HISS predicts that Ni5AgCu4Bi2 [Cm] has a density of states within about 0.4 eV of the Fermi level of 0.316 states/eV per atom.